Calculated properties

crystal; symmetry; theory; result; measured
AsGa2N2Sb; I-4m2; DFT-PBE; "volumetric mass density 5.660 g cm⁻³; average nearest-neighbor distance ⟨dNN⟩ 2.217 Å; a-axis lattice constant 3.811 Å; unit-cell parameter c 14.71 Å; average Sb-site bond length (4 nearest neighbors) 2.225 Å"; -
Ga3InO6; Cm; DFT-PBE; "volumetric mass density 5.851 g cm⁻³; average nearest-neighbor distance ⟨dNN⟩ 1.910 Å; a-axis lattice constant 12.80 Å; b 3.177 Å; unit-cell parameter c 6.010 Å; β (conventional cell) 102.9 degrees"; -
Ge2Ni2Sr; I4/mmm; DFT-PBEsol; "volumetric mass density 6.705 g cm⁻³; average nearest-neighbor distance ⟨dNN⟩ 2.530 Å; a-axis lattice constant 4.132 Å; unit-cell parameter c 10.16 Å; average Sr-site bond length (16 nearest neighbors) 3.261 Å"; a = 4.178, c = 10.252 Å (ThCr2Si2 type, polycrystal, powder X-ray diffraction)
AuO2Sb; R-3m; DFT-PBE; "volumetric mass density 6.302 g cm⁻³; average nearest-neighbor distance ⟨dNN⟩ 2.432 Å; a-axis lattice constant 3.262 Å; unit-cell parameter c 30.08 Å; average Sb-site bond length (6 nearest neighbors) 2.155 Å"; -
ordered In0.5Ga0.5N; R-3m; DFT-PBEsol; "volumetric mass density 8.050 g cm⁻³; average nearest-neighbor distance ⟨dNN⟩ 2.188 Å; a-axis lattice constant 3.136 Å; unit-cell parameter c 15.44 Å; average In-site bond length (6 nearest neighbors) 2.295 Å"; -
CuMg4O5; I4/mmm; DFT-PBEsol; "volumetric mass density 4.292 g cm⁻³; average nearest-neighbor distance ⟨dNN⟩ 2.093 Å; a-axis lattice constant 2.975 Å; unit-cell parameter c 21.05 Å; average Cu-site bond length (6 nearest neighbors) 2.106 Å"; -
Sc2Sb2S3Te3; C2/m; PBE+D3(BJ); "volumetric mass density 5.185 g cm⁻³; average nearest-neighbor distance ⟨dNN⟩ 2.685 Å; a-axis lattice constant 19.25 Å; b 3.920 Å; unit-cell parameter c 6.935 Å; β (conventional cell) 96.12 degrees"; -
HgTe; P6_3mc; DFT-PBEsol; "volumetric mass density 7.869 g cm⁻³; average nearest-neighbor distance ⟨dNN⟩ 2.820 Å; a-axis lattice constant 4.607 Å; unit-cell parameter c 22.61 Å; average Te-site bond length (4 nearest neighbors) 2.823 Å"; HgTe (F-43m): density = 8.17 g/cm³